{"formula": "tetragonal LiAgCl2", "sg": "P4/mmm", "case": "(110) face, slab thickness = 13.3 Å", "xc": "PBEsol", "mean distance to the nearest neighbour [Å]": 2.598, "distance between the film's outermost nuclei [Å]": 11.05, "shortest distance between two atoms [Å]": 2.455}
{"formula": "HfSiO4", "sg": "I41/amd", "case": "(110) surface, 7.0 Å film", "xc": "PBEsol", "mean distance to the nearest neighbour [Å]": 1.721, "distance between the film's outermost nuclei [Å]": 6.529, "shortest distance between two atoms [Å]": 1.629}